DFT results

Crystal & Symmetry & System & Functional & Remark & Highest zone-center phonon [cm⁻¹] \\
\hline
HgNi & Pm-3m, #221 & (001) in-plane biaxial strain of -0.75% & r²SCAN & without LO-TO splitting & 180 \\
stannite Cu2CdSnS4 & - & at 6 GPa & PET-MAD-S 1.6 (machine-learned potential) & without LO-TO splitting & 372 \\